Calculated properties

hydroxylated (101) face of α-cristobalite SiO₂ with 4.9 OH nm⁻² present as single silanols, band of the O-H stretch of weakly hydrogen-bonded OH bonded to Si (the lower in wavenumber of 2 such; one mode per cell) at the reacting site after the step O-H* + MoCl5 → O-MoCl4* + HCl, in-plane cell area of 1.6 nm² | r²SCAN+rVV10 (remark: not checked against measurements; the product may have lower forms) | IR intensity per cell from the dynamic dipole normal to the surface 160 km/mol
Si(100)-(2×1):H,OH (one of each per dimer, OH at the same end of every dimer in a row), band of the bend of OH bonded to Si (mixed with the Si-O stretch of OH bonded to Si; motion of the slab's own bonds; the lower in wavenumber of 2 such; one mode per cell) at the reacting site before the step O-H* + O-MoO2Cl* → (O)2MoO2* + HCl (earlier: MoO2Cl2 binds at O-H and loses Cl as HCl), in-plane cell area of 1.2 nm² | GGA-PBEsol (remark: not checked against measurements; another conformer than in r2SCAN+rVV10) | IR intensity per cell from the dynamic dipole normal to the surface 1.7 km/mol
β-Si₃N₄(0001) functionalized with NH₂ at 6.0/nm² and NH at 6.0/nm², band of the Si-N stretch of NH2 bonded to Si (mixed with the motion of the slab's own bonds; 4 modes per cell) at the reacting site after the step Mo(CO)6 → Mo(CO)5* + CO, in-plane cell area of 1.5 nm² | rev-vdW-DF2 (remark: not checked against measurements; the product may have lower forms) | IR intensity per cell from the dynamic dipole normal to the surface 42 km/mol
amorphous InGaZnO4 with 6.9 OH per nm², band of the antisymmetric Si-O stretch of O bonded to Ga and Si (one mode per cell) at the reacting site after the step O-H* + O-Si(SiCl3)Cl2* → (O)2Si(SiCl3)Cl* + HCl (earlier: Si2Cl6 binds at O-H and loses Cl as HCl; SiCl3 = trichlorosilyl), 1.2 nm² cell | GGA-PBEsol (remark: not checked against measurements; one small patch, and a learned potential made the glass; another conformer than in r2SCAN+rVV10; a dipole slope is far from the other methods'; the product may have lower forms) | IR intensity per cell from the dynamic dipole normal to the surface 6.1 km/mol